First-principles data

Zr$_{3}$Pd$_{4}$Bi$_{2}$Sb$_{2}$ (I$\bar{4}$2m) was studied in r2SCAN meta-GGA, where its ratio of bulk modulus to shear modulus equals 2.48, its longitudinal speed of sound equals 4.31 km s⁻¹, its transverse wave speed c$_{T}$ equals 2.21 km s⁻¹, its Debye sound velocity v$_{D}$ equals 2.47 km s⁻¹, its Θ$_{D}$ equals 257 K and its minimum lattice thermal conductivity equals 0.59 W/mK. CaLaMgZn (P4mm) was studied in r2SCAN meta-GGA (remark: metallic, and in good metals electrons carry most of the heat), where its ratio of bulk modulus to shear modulus equals 2.15, its longitudinal speed of sound equals 3.72 km s⁻¹, its transverse wave speed c$_{T}$ equals 1.99 km s⁻¹, its Debye sound velocity v$_{D}$ equals 2.23 km s⁻¹, its Θ$_{D}$ equals 217 K and its minimum lattice thermal conductivity equals 0.46 W/mK. SrCa$_{3}$Zn$_{4}$ (P4/mmm) was studied in r2SCAN meta-GGA (remark: metallic, and in good metals electrons carry most of the heat), where its ratio of bulk modulus to shear modulus equals 1.56, its longitudinal speed of sound equals 4.06 km s⁻¹, its transverse wave speed c$_{T}$ equals 2.39 km s⁻¹, its Debye sound velocity v$_{D}$ equals 2.65 km s⁻¹, its Θ$_{D}$ equals 267 K and its minimum lattice thermal conductivity equals 0.57 W/mK. Within r2SCAN+rVV10, La$_{5}$As$_{4}$Se (I4/mmm) (remark: metallic, and in good metals electrons carry most of the heat) is found to have a ratio of bulk modulus to shear modulus of 1.67, a longitudinal speed of sound of 4.64 km s⁻¹, a transverse wave speed c$_{T}$ of 2.67 km s⁻¹, a Debye sound velocity v$_{D}$ of 2.97 km s⁻¹, a Θ$_{D}$ of 287 K and a minimum lattice thermal conductivity of 0.59 W/mK. Within r2SCAN+rVV10, C$_{9}$H$_{9}$F$_{3}$N$_{2}$O$_{3}$S (P2$_{1}$) is found to have a ratio of bulk modulus to shear modulus of 2.93, a longitudinal speed of sound of 3.62 km s⁻¹, a transverse wave speed c$_{T}$ of 1.75 km s⁻¹, a Debye sound velocity v$_{D}$ of 1.97 km s⁻¹, a Θ$_{D}$ of 275 K and a minimum lattice thermal conductivity of 0.87 W/mK. AlCrMoO$_{6}$ (P4$_{2}$nm) was studied in r2SCAN+U, where its ratio of bulk modulus to shear modulus equals 1.89, its longitudinal speed of sound equals 8.81 km s⁻¹, its transverse wave speed c$_{T}$ equals 4.91 km s⁻¹, its Debye sound velocity v$_{D}$ equals 5.47 km s⁻¹, its Θ$_{D}$ equals 757 K and its minimum lattice thermal conductivity equals 2.2 W/mK. BaCa$_{2}$Y$_{6}$O$_{12}$ (P$\bar{6}$) was studied in r2SCAN meta-GGA, where its ratio of bulk modulus to shear modulus equals 1.94, its longitudinal speed of sound equals 6.46 km s⁻¹, its transverse wave speed c$_{T}$ equals 3.57 km s⁻¹, its Debye sound velocity v$_{D}$ equals 3.98 km s⁻¹, its Θ$_{D}$ equals 486 K and its minimum lattice thermal conductivity equals 1.3 W/mK. Within r2SCAN meta-GGA, BaMgF$_{4}$ (Cmcm) is found to have a ratio of bulk modulus to shear modulus of 1.74, a longitudinal speed of sound of 4.78 km s⁻¹, a transverse wave speed c$_{T}$ of 2.73 km s⁻¹, a Debye sound velocity v$_{D}$ of 3.03 km s⁻¹, a Θ$_{D}$ of 372 K and a minimum lattice thermal conductivity of 0.97 W/mK. In the lab, BaMgF4 (orthorhombic, Cmc21) shows a longitudinal speed of sound of 4.807 km/s (293 K, Hill average of single-crystal constants, ultrasonic pulse), a transverse speed of sound of 2.704 km/s (293 K, Hill average of measured single-crystal constants, ultrasonic pulse) and a Debye temperature of 367.4 K (293 K, from elastic constants, from room-temperature elastic constants, Hill average, ultrasonic pulse). Within r2SCAN meta-GGA, Li$_{3}$LaBi$_{2}$ (P$\bar{3}$m1) is found to have a ratio of bulk modulus to shear modulus of 1.36, a longitudinal speed of sound of 3.45 km s⁻¹, a transverse wave speed c$_{T}$ of 2.10 km s⁻¹, a Debye sound velocity v$_{D}$ of 2.32 km s⁻¹, a Θ$_{D}$ of 238 K and a minimum lattice thermal conductivity of 0.50 W/mK. CaY$_{2}$Ni$_{9}$ (R3m) was studied in r2SCAN meta-GGA (remark: metallic, and in good metals electrons carry most of the heat), where its ratio of bulk modulus to shear modulus equals 2.31, its longitudinal speed of sound equals 5.39 km s⁻¹, its transverse wave speed c$_{T}$ equals 2.82 km s⁻¹, its Debye sound velocity v$_{D}$ equals 3.16 km s⁻¹, its Θ$_{D}$ equals 389 K and its minimum lattice thermal conductivity equals 1.1 W/mK. Within r2SCAN meta-GGA, Ti$_{6}$Ni$_{7}$Zn$_{16}$ (Fm$\bar{3}$m) (remark: metallic, and in good metals electrons carry most of the heat) is found to have a ratio of bulk modulus to shear modulus of 2.55, a longitudinal speed of sound of 5.31 km s⁻¹, a transverse wave speed c$_{T}$ of 2.70 km s⁻¹, a Debye sound velocity v$_{D}$ of 3.02 km s⁻¹, a Θ$_{D}$ of 377 K and a minimum lattice thermal conductivity of 1.0 W/mK. Hf$_{5}$AgSn$_{3}$ (P6$_{3}$/mcm) was studied in r2SCAN meta-GGA (remark: metallic, and in good metals electrons carry most of the heat), where its ratio of bulk modulus to shear modulus equals 2.04, its longitudinal speed of sound equals 4.15 km s⁻¹, its transverse wave speed c$_{T}$ equals 2.26 km s⁻¹, its Debye sound velocity v$_{D}$ equals 2.52 km s⁻¹, its Θ$_{D}$ equals 272 K and its minimum lattice thermal conductivity equals 0.63 W/mK. 6-MnP$_{4}$ was studied in r2SCAN meta-GGA, where its ratio of bulk modulus to shear modulus equals 1.14, its longitudinal speed of sound equals 8.74 km s⁻¹, its transverse wave speed c$_{T}$ equals 5.56 km s⁻¹, its Debye sound velocity v$_{D}$ equals 6.11 km s⁻¹, its Θ$_{D}$ equals 746 K and its minimum lattice thermal conductivity equals 1.9 W/mK. Within r2SCAN meta-GGA, YbPd$_{2}$Sn (Fm$\bar{3}$m) (remark: metallic, and in good metals electrons carry most of the heat) is found to have a ratio of bulk modulus to shear modulus of 3.53, a longitudinal speed of sound of 3.71 km s⁻¹, a transverse wave speed c$_{T}$ of 1.68 km s⁻¹, a Debye sound velocity v$_{D}$ of 1.90 km s⁻¹, a Θ$_{D}$ of 212 K and a minimum lattice thermal conductivity of 0.55 W/mK. Within r2SCAN meta-GGA, CaPd4In3 (P4/mmm) (remark: metallic, and in good metals electrons carry most of the heat) is found to have a ratio of bulk modulus to shear modulus of 3.29, a longitudinal speed of sound of 4.02 km s⁻¹, a transverse wave speed c$_{T}$ of 1.87 km s⁻¹, a Debye sound velocity v$_{D}$ of 2.10 km s⁻¹, a Θ$_{D}$ of 238 K and a minimum lattice thermal conductivity of 0.62 W/mK. Y$_{2}$TaCo$_{2}$ (Immm) was studied in r2SCAN meta-GGA (remark: metallic, and in good metals electrons carry most of the heat), where its ratio of bulk modulus to shear modulus equals 3.17, its longitudinal speed of sound equals 4.11 km s⁻¹, its transverse wave speed c$_{T}$ equals 1.94 km s⁻¹, its Debye sound velocity v$_{D}$ equals 2.18 km s⁻¹, its Θ$_{D}$ equals 242 K and its minimum lattice thermal conductivity equals 0.62 W/mK.